Crystal, System, Functional, Remark, Result
neutral Pd atom interacting with a neutral Ir atom in vacuum, "lowest electronic state obtained, classical binary collision, repulsive part of the potential only, energy in the centre-of-mass frame", scalar-relativistic LDA, not checked against measurements, σ_MT(E = 100 eV) 5.01 Å²; σ_MT(E = 300 eV) 3.38 Å²; σ_MT(E = 1000 eV) 2.02 Å²; σ_MT(E = 3000 eV) 1.15 Å²
neutral W atom interacting with a neutral Hg atom in vacuum, "lowest electronic state obtained, classical binary collision, repulsive part of the potential only, energy in the centre-of-mass frame", scalar-relativistic Hartree-Fock, not checked against measurements, σ_MT(E = 100 eV) 5.86 Å²; σ_MT(E = 300 eV) 3.79 Å²; σ_MT(E = 1000 eV) 2.25 Å²; σ_MT(E = 3000 eV) 1.32 Å²
neutral Be atom interacting with a neutral B atom in vacuum, "lowest electronic state obtained, classical binary collision, repulsive part of the potential only, energy in the centre-of-mass frame", scalar-relativistic CCSD(T), not checked against measurements, σ_MT(E = 100 eV) 0.896 Å²; σ_MT(E = 300 eV) 0.366 Å²; σ_MT(E = 1000 eV) 0.115 Å²; σ_MT(E = 3000 eV) 0.0300 Å²
neutral F atom interacting with a neutral Xe atom in vacuum, "lowest electronic state obtained, classical binary collision, repulsive part of the potential only, energy in the centre-of-mass frame", scalar-relativistic ωB97M-V, not checked against measurements, σ_MT(E = 100 eV) 3.31 Å²; σ_MT(E = 300 eV) 2.04 Å²; σ_MT(E = 1000 eV) 0.992 Å²; σ_MT(E = 3000 eV) 0.460 Å²
an isolated pair of neutral Cd and Bi atoms, "lowest electronic state found, classical scattering by the repulsive part of the potential, by centre-of-mass energy", scalar-relativistic MP2, not checked against measurements, σ_MT(E = 100 eV) 5.87 Å²; σ_MT(E = 300 eV) 3.91 Å²
an isolated pair of neutral Fe and La atoms, "lowest electronic state found, classical scattering by the repulsive part of the potential, by centre-of-mass energy", scalar-relativistic PBE0, not checked against measurements, σ_MT(E = 100 eV) 3.96 Å²; σ_MT(E = 300 eV) 2.64 Å²; σ_MT(E = 1000 eV) 1.51 Å²; σ_MT(E = 3000 eV) 0.804 Å²
neutral Ti atom interacting with a neutral Ge atom in vacuum, "lowest electronic state obtained, classical binary collision, repulsive part of the potential only, energy in the centre-of-mass frame", scalar-relativistic r2SCAN, not checked against measurements, σ_MT(E = 100 eV) 3.70 Å²; σ_MT(E = 300 eV) 2.22 Å²; σ_MT(E = 1000 eV) 1.11 Å²; σ_MT(E = 3000 eV) 0.566 Å²
neutral Sc atom interacting with a neutral W atom in vacuum, "lowest electronic state obtained, classical binary collision, repulsive part of the potential only, energy in the centre-of-mass frame", scalar-relativistic PBE0, not checked against measurements, σ_MT(E = 100 eV) 4.06 Å²; σ_MT(E = 300 eV) 2.61 Å²; σ_MT(E = 1000 eV) 1.47 Å²; σ_MT(E = 3000 eV) 0.779 Å²